Calculated properties

[r2SCAN+U] SnV3O9 (Cc): enthalpy of formation = -2.22 eV/atom
[DFT-r2SCAN] Bi3AuSe2 (P-3m1): enthalpy of formation = -0.22 eV/atom